a calculation of effective masses (r2SCAN on HSE06+D3's structure, without spin-orbit coupling) gives K2PdBr4 (P4/mmm) a r2SCAN DOS effective mass of the heavier carrier (electron or hole) of 6.90 m₀.